* atomic Br adsorbed on Al-terminated Al3Ta(110) precovered with 2.9 I per nm², 1.4 nm² cell: rev-vdW-DF2 minimum adsorbate–surface Br–Al distance 2.55 angstrom